Computed values

Calculations on Al substituting for Cu at the asymmetric 37° grain boundary (-4 -3 5)/(-1 0 1) in θ-CuAl2 (lowest arrangement found, 1.73 antisite atoms per nm²) with DFT-PBEsol (remark: not checked against measurements) yield a segregation energy from a substitutional site in bulk CuAl2 (negative if bound) (mean per antisite atom) of -0.66 eV.